Calculations on monoclinic MgSi2O5 (P2/c, monoclinic) with r²SCAN yield a ΔE_f of -3.00 eV/atom.
When LaP (Fm-3m) is measured, the formation enthalpy is -1.57 eV/atom (NaCl type). Calculations on rock-salt LaP (Fm-3m, cubic) with r²SCAN yield a ΔE_f of -1.82 eV/atom.